{"formula": "periclase (magnesium monoxide)", "case": "boron at an interstitial site, in the lowest-lying minimum on its diffusion path", "xc": "HSE06", "remark": "not checked against measurements", "elastic dipole P at charge +3, Fermi level at the valence band maximum, with P_ij = P δ_ij (positive for expansion of the host) [eV]": 17.4}
{"formula": "aluminium", "sg": "Fm-3m", "case": "substitutional rhenium atom", "xc": "PBEsol", "remark": "this method missed its lab check", "triply degenerate eigenvalue of the elastic dipole tensor (> 0 for dilatation of the crystal) [eV]": -4.5}
{"formula": "B2 ruthenium monoaluminide", "case": "lithium-for-ruthenium substitution", "xc": "RPBE", "remark": "not checked against measurements", "triply degenerate eigenvalue of the elastic dipole tensor (> 0 for dilatation of the crystal) [eV]": 2.0}
{"formula": "carbon", "sg": "Fd-3m", "case": "substitutional scandium atom, most favourable atomic arrangement for each defect charge", "xc": "HSE06", "elastic dipole P at charge -1, Fermi level at the valence band maximum, with P_ij = P δ_ij (positive for expansion of the host) [eV]": 40.0}
{"formula": "c-elemental silicon", "case": "potassium at an interstitial site, in the lowest-lying minimum on its diffusion path", "xc": "r²SCAN", "remark": "this method missed its lab check", "elastic dipole P at charge +1, Fermi level at the valence band maximum, with P_ij = P δ_ij (positive for expansion of the host) [eV]": 16.6}
{"formula": "zinc-blende gallium monoarsenide", "case": "copper at an interstitial site, most favourable atomic arrangement for each defect charge", "xc": "HSE06", "elastic dipole P at charge +1, Fermi level at the valence band maximum, with P_ij = P δ_ij (positive for expansion of the host) [eV]": 4.5}
{"formula": "W", "sg": "Im-3m", "case": "Cd on W's site", "xc": "r²SCAN", "remark": "the same calculation in PBEsol missed its lab check", "triply degenerate eigenvalue of the elastic dipole tensor (> 0 for dilatation of the crystal) [eV]": 5.3}
{"formula": "CaF2-type cobalt disilicide", "case": "germanium-for-silicon substitution", "xc": "RPBE", "remark": "not checked against measurements", "triply degenerate eigenvalue of the elastic dipole tensor (> 0 for dilatation of the crystal) [eV]": 3.4}
{"formula": "B2 nickel monoaluminide", "case": "rhodium-for-aluminum substitution", "xc": "r²SCAN", "remark": "not checked against measurements", "triply degenerate eigenvalue of the elastic dipole tensor (> 0 for dilatation of the crystal) [eV]": 1.4}
{"formula": "metallic silver", "sg": "Fm-3m", "case": "substitutional hafnium atom", "xc": "r²SCAN", "remark": "the same calculation in PBEsol missed its lab check", "triply degenerate eigenvalue of the elastic dipole tensor (> 0 for dilatation of the crystal) [eV]": 2.0}
{"formula": "NiSi2", "sg": "Fm-3m", "case": "S on Ni's site", "xc": "PBEsol", "remark": "not checked against measurements", "triply degenerate eigenvalue of the elastic dipole tensor (> 0 for dilatation of the crystal) [eV]": 11.2}
{"formula": "rock-salt TiC", "sg": "Fm-3m", "case": "W on Ti's site", "xc": "RPBE", "remark": "not checked against measurements", "triply degenerate eigenvalue of the elastic dipole tensor (> 0 for dilatation of the crystal) [eV]": -0.4}